First-principles data

* Mn9Ag2Al5 (space group P4mm): r2SCAN volume per atom 14 Å³/atom
* K2Sn2O3 (space group Pmna): r²SCAN+rVV10 B0 34 GPa
* Ba2AcSF5 (space group P4/nmm), (103)-oriented surface: r2SCAN E_vac − E_VBM 4.3 eV
* Li24Hf12AsN23 (space group R3): r2SCAN total magnetic moment per atom 0.0 μ_B/atom
* Ca2HfGeO6 (space group P2_1/c), (001)-oriented surface, against: GaAs: band alignment (HSE06, as a correction to r²SCAN) (remark: from the mean of two faces 1.8 eV apart; about 1.3 eV more on a face of like energy) HSE06 limiting barrier height from GaAs at the most stable surface 1.15 eV
* Sc2InB3 (space group P-3m1): r2SCAN density 4.95 g/cm^3, energy above the convex hull of competing phases 76 meV per atom, cohesive energy 5.56 eV per atom, total DOS at the Fermi energy 0.50 per eV per atom
* KNbSe2 (space group P2_1/m): HSE06 calculated energy gap 0.0 eV
* NaCa15Ir8Ta8O48 (space group P1): r2SCAN (remark: the magnetic order is undecided) largest atomic magnetic moment 0.07 μ_B, μ_0M_s 0.01 T, absolute DOS spin polarization at EF 53 %, energy by which FM order is favored over the best competing order 1 meV per magnetic atom
* Ba5Bi3 (space group P6_3/mcm), (0001)-oriented surface: r²SCAN+rVV10 (remark: may be polar) surface formation energy 0.5 J m⁻²
* K8FeSb7S16 (space group C2): r²SCAN+rVV10 G 9 GPa, Young modulus 23 GPa
* In15Sn16SbO56 (space group R-3m): r2SCAN density 7.15 g/cm^3, energy above the convex hull of competing phases 105 meV per atom, cohesive energy 4.58 eV per atom
* HgMn6O13 (space group P-1): r²SCAN+U formation energy from the elements -1.7 eV per atom
* La2PaO3Te2 (space group P4/nmm): r2SCAN (remark: the magnetic order is undecided) largest atomic magnetic moment 0.82 μ_B, μ_0M_s 0.07 T, absolute DOS spin polarization at EF 100 %
* Ba4Cu2OSe2F4 (space group P-4m2): r2SCAN formation energy from the elements -2.7 eV per atom
* AgBi2Te4 (space group R-3m): r²SCAN+rVV10 G 10 GPa, Young modulus 28 GPa
* NiSeO4 (space group Cmcm): r²SCAN+rVV10 G 52 GPa, Young modulus 131 GPa
* NaNd3SiS7 (space group P6_3): r2SCAN optical dielectric constant calculated with r2SCAN 6.24
* UO2(SeO3) (space group P21/m): r²SCAN+D4 density 6.24 g/cm^3, energy above the convex hull of competing phases -29 meV per atom
* Mg7Pt23Au4 (space group Cmmm), (010)-oriented surface: r2SCAN vacuum work function 4.7 eV
* Bi(TeO3)I (space group P2_1/c): HSE06 calculated energy gap 3.3 eV
* Ni17Rh2O20 (space group P1): r²SCAN+U volume per atom 9 Å³/atom
* Fe14AlSi (space group P4/mmm): r2SCAN formation energy from the elements -0.1 eV per atom
* Ru3Al2Te (space group P4/nmm): r2SCAN volume per atom 18 Å³/atom
* NaHf4B6Bi2 (space group P-3m1): r2SCAN volume per atom 15 Å³/atom